DFT results

β-SiC, N-H pair (N_C–H_i), in its lowest form at each charge by DD-r2SCAN (remark: not checked against measurements) -> relaxation volume in charge state 0 -0.5 Å^3, minimum dE_f/dε over defect orientations for biaxial tensile strain in the (001) plane, charge state 0 7 meV/%, maximum dE_f/dε over defect orientations for biaxial tensile strain in the (001) plane, charge state 0 17 meV/%, strain derivative of the defect formation energy for uniaxial stress along [110] (tensile strain positive), charge state 0, minimum over defect orientations -5 meV/%, strain sensitivity of the defect formation energy under [110] uniaxial tensile stress, signed maximum over orientations (q = 0) 24 meV/%
Mo(110) (clean surface), reaction MoO2(acac)2 → C10H13MoO6* + H* (by C-H scission; MoO2(acac)2 = bis(acetylacetonato)dioxomolybdenum) at a full inhibitor layer of (dimethylamino)trimethylsilane (bound by SiMe3(NMe2) → SiC5H14N* + ½ H2; 2.0 per nm²), less one molecule per cell,, 1.54 nm² cell, gas at 10 Pa by transition-state theory on rev-vdW-DF2//r2SCAN+rVV10 (remark: not checked against measurements; its electronic state is in doubt; with estimated vibrations) -> log10(net TOF / s⁻¹) at 150 °C, without competing reactions 4.2, log10(net TOF / s⁻¹) at 250 °C, without competing reactions 4.1, log10(net TOF / s⁻¹) at 350 °C, without competing reactions 4.1
bare W(110) slab, I atom (bonded to 3 W of the surface) of reacted EtI (split into C2H5 (on W) and I (on W)), coverage 0.88 per nm² by r2SCAN ΔSCF on r2SCAN+rVV10 geometries (remark: its lab check passed, but had no case like this; other products may be lower) -> Fermi-referenced I 3d5/2 XPS binding energy calibrated to a single measured peak 620.22 eV
amorphous In-Ga-Zn oxide (In:Ga:Zn = 3:1:2), In atom (neighbours O at 2.12, 2.12, 2.12, 2.22, 2.22 and 2.33 Å; nearest metal Ga at 3.03 Å; 4.39 Å from the defect) at an O vacancy (charge +1; the missing O was bonded to 2 In, 1 Ga and 1 Zn; nearest metals Ga at 1.8 Å, In at 2.2 Å, In at 2.6 Å, Zn at 2.7 Å and Ga at 3.7 Å) by HSE06 on r2SCAN geometries (remark: a learned potential made the glass; it may ionize in a larger cell; this form is never the stable one in HSE06) -> s-projected atomic spin population (PAW sphere) 0.005 electrons, α minus β p-electron population in the atom's PAW sphere 0.001 electrons, n_d↑ − n_d↓ in the atom's PAW sphere 0.000 electrons
hydroxylated m-HfO2(-111) with terminal and bridging OH coverages of 2.3 and 2.3 nm⁻², Si atom (bonded to H and 3 C) of intact adsorbed SiHMe3, coverage 0.76 per nm² by r2SCAN ΔSCF on r2SCAN+rVV10 geometries (remark: not checked against measurements) -> core-level Si 2p3/2 binding-energy shift (relative to Si bonded to H and 3 C in gaseous SiHMe3) -0.19 eV, initial-state part of the Si 2p3/2 shift (relative to Si bonded to H and 3 C in gaseous SiHMe3) 1.01 eV, final-state (screening) part of the Si 2p3/2 shift (relative to Si bonded to H and 3 C in gaseous SiHMe3) -1.20 eV
GaAs(110), with one OH on each top Ga and one H on each top As, etch step *Ga + *AsH + HF(g) + HF(g) → *Ga-F + *AsH-H + HF(g) (HF splitting its H-F bond over Ga and AsH, with a second HF as the proton's relay), 1.35 nm² cell by r2SCAN+rVV10 (remark: not checked against measurements; the surface is metastable, as it has a lower form) -> E(TS) − E(adsorbed state) 2.49 eV, transition-state energy relative to the separated reactants 0.63 eV, reverse activation energy from an intermediate 0.97 eV
gas-phase dissociation MoCp2Me2 → MoCpMe2 + Cp by r2SCAN-D4//ωB97X-D3(BJ) (remark: not checked against measurements; a ground state's spin is unsure) -> energy required to break the bond at T = 0 K 3.43 eV
InGaZnO4 (amorphous, quench rate = 270 K/ps), O atom (of a hydroxyl; neighbours Zn at 1.97 Å (which has 5 O), In at 2.13 Å (6 O); H at 0.984 Å; 0.98 Å from the defect) at interstitial H (charge +1; as a hydroxyl; nearest metals Zn at 2.3 Å, In at 2.6 Å, Ga at 2.6 Å, Zn at 2.7 Å and In at 3.0 Å) by DFT (r2SCAN) (remark: such values missed their lab check; a learned potential made the glass) -> ¹⁷O quadrupole coupling constant (C_Q) -4.56 MHz, EFG asymmetry parameter η 0.84
amorphous SiO2 with 4.1 OH per 100 Å² of surface, reaction [C2H3O2]* + Ta(NMe2)5 → NMe2* + [C2H3O2]Ta(NMe2)4 (Ta(NMe2)5 = pentakis(dimethylamido)tantalum) at a full inhibitor layer of acetic acid (bound by AcOH + OH* → C2H3O2* + H2O; 3.4 per nm²), less one molecule per cell,, 1.45 nm² cell by optB88-vdW//r2SCAN+rVV10 (remark: not checked against measurements; an unconfirmed saddle; one patch of a glass that a learned potential made; the slab has a lower form) -> transition-state energy relative to the separated reactants 0.26 eV, surface reaction barrier starting from the adsorbed state 1.39 eV
bare Co(0001) slab, surface Co atom (bonded to 9 Co, and to Br of the adsorbate; 0.1 Å above the adsorbate-free surface's top heavy atom; one of 3 alike) beside reacted HBr (split into Br (on Co) and H (on Co)), coverage 1.19 per nm² by PBEsol ΔSCF on r2SCAN+rVV10 geometries (remark: other products may be lower; about the mean of a spin-split line) -> Co 2p3/2 binding energy shift relative to the substrate peak -0.21 eV
wurtzite ZnO [P6_3mc, No. 186], S-Zn pair (S_O–Zn_i), charge +2, atom: O with 5 Zn at 2.01 to 2.13 Å, 2.0 Å from the defect by HSE06 ΔSCF on r2SCAN geometries (remark: such values missed their lab check) -> change in oxygen 1s binding energy from its perfect-crystal value 1.27 eV
an isolated pair of neutral Zn and Ir atoms, lowest electronic state found, relative to the separate atoms by scalar-relativistic ωB97M-V (remark: not checked against measurements) -> interaction energy ΔE_int at 0.8 Å 455.2 eV, interaction energy ΔE_int at 0.9 Å 273.5 eV
reaction HOCl + Si(OH)(SiH3)3 → HCl + Si(OH)(SiH3)2(OSiH3) in aqueous solution, undissociated molecules at 1 mol/L in pure water, no explicit solvent by ωB97M-V/SMD//B3LYP-D4 (remark: checked against only a few measurements) -> free-energy change ΔG from reactants to products at 25 °C -432.4 kJ mol⁻¹, ΔE_elec of reaction -437.7 kJ mol⁻¹
an O vacancy near the interface of SiO2 on Si3N4, 0.2 Å into the amorphous SiO2 from interface 2, at a site bonded to 2 Si, Fermi level at the VBM of amorphous Si3N4, against O2 molecules by hybrid DFT (HSE06) (remark: one site in one model; not checked against measurements) -> E^f (q = 0) 4.41 eV
isolated Ti⁰–Cd⁰ atom pair, lowest electronic state found by scalar-relativistic r2SCAN -> E_HOMO at R = 0.7 Å -3.82 eV, E_HOMO at R = 0.8 Å -3.84 eV, E_HOMO at R = 0.9 Å -3.90 eV, E_HOMO at R = 1 Å -4.21 eV, E_HOMO at R = 1.1 Å -4.19 eV, E_HOMO at R = 1.2 Å -4.02 eV
cubic Ta [Im-3m, No. 229], substitutional Ni impurity (NiTa) by r2SCAN + defect scattering theory -> residual resistivity increase per at.% of defects, dilute limit 3.58 μΩ cm per at.%